| Compound | Space group | Case | Method | Remark | ΔEf [eV per atom] |
|---|---|---|---|---|---|
| monoclinic tantalum niobium carbide TaNb4C5 | No. 12 | - | MACE-MPA-0 (machine-learned potential) | - | -0.6 |
| Al3Ga2P4As | R3m | - | PBE | - | -0.5 |
| monoclinic Mo2SeTe3 | No. 6 | - | r²SCAN+D3(BJ) | - | -0.4 |
| orthorhombic Ti2CuAl intermetallic | No. 47 | - | RPBE | doubtful: it includes the strain energy of another functional's geometry | -0.2 |
| tetragonal magnesium cadmium oxide Mg3Cd2O5 | No. 139 | - | SevenNet-l3i5 (machine-learned potential) | - | -1.9 |
| ScAlO3 | P63/mmc | - | MACE-MPA-0+D3(BJ) (machine-learned potential) | - | -3.5 |
| Cu3CS | Pmmm | - | PBE | - | 0.6 |
| trigonal S3SeSnV | No. 156 | - | PBE | doubtful: it includes the strain energy of another functional's geometry | -0.5 |
| rhombohedral ruthenium cobalt iridium silicide Ru2CoIrSi8 | No. 160 | - | PBE | doubtful: it includes the strain energy of another functional's geometry | -0.4 |
| orthorhombic indium gallium nitride InGaN2 | No. 26 | - | PET-OMat-S (machine-learned potential) | - | -0.2 |
| Nb2Si3C4Ge | R3m | - | PET-MAD-S 1.6 (machine-learned potential) | doubtful: it includes the strain energy of another functional's geometry | 0.0 |
| orthorhombic barium bismuth tantalum oxide Ba2BiTaO6 | No. 38 | initial symmetry: Cm (No. 8) | LDA | doubtful: it includes the strain energy of another functional's geometry | -2.9 |
| monoclinic magnesium mercury sulfide MgHg3S4 | No. 6 | - | SevenNet-0+D3(BJ) (machine-learned potential) | - | -0.5 |
| RuCo2Ni | P4/mmm | - | WC | not the ground state; doubtful: it includes the strain energy of another functional's geometry | 0.1 |
| TaRuGe | P4/nmm | - | PBE | - | -0.1 |
| Li4BaN2 | I41/amd | - | MACE-MPA-0 (machine-learned potential) | - | -0.4 |